Simulation summary

compound	case	method	result
MgCl2(10-14)	ligand transfer Cl* + HI → I* + HCl, which hands I to a top Mg atom (originally bonded to 5 Cl), 1.56 nm² cell	r2SCAN+rVV10	zero-point energy change upon adsorption prior to reaction 0.03 eV; difference in zero-point vibrational energy between the separated products and the separated reactants 0.02 eV
Si(100)-(2×1), with one F on each dimer atom	etch step (*Si)2(*SiF)SiF + F2(g) → (*Si)(*SiF)SiF2 + *SiF (F2 breaking the Si-Si back bond; biaxially strained by -2%), 1.14 nm² cell	r2SCAN+rVV10	zero-point energy term in the adsorption energy of the pre-reaction complex 0.02 eV; ZPE correction to ΔE_rxn (product relative to separated reactants) 0.08 eV
LaF₃(0001) slab	ligand transfer F* + SiI4 → I* + SiFI3, which hands I to a top La atom (originally bonded to 9 F), 1.33 nm² slab cell	r2SCAN+rVV10	zero-point energy change upon adsorption prior to reaction 0.01 eV